We ran r2SCAN+rVV10 on fcc Pd(111) grown on monoclinic GdNbO4(010) and found that its shortest interatomic distance across the interface is 2.14 Å and its interface dipole (ID) is 0.821 eV.

We ran r2SCAN+rVV10 on cubic MgS(100) grown on cubic MgAl2O4(100) and found that its shortest interatomic distance across the interface is 1.94 Å.

We ran r2SCAN+rVV10 on hexagonal Ti2InN(0001) grown on cubic GaP(110) and found that its shortest interatomic distance across the interface is 2.42 Å and its interface dipole (ID) is 0.451 eV.

We ran r2SCAN+rVV10 on orthorhombic PdGe(101) grown on cubic PbS(111) and found that its shortest interatomic distance across the interface is 2.41 Å and its interface dipole (ID) is 0.842 eV.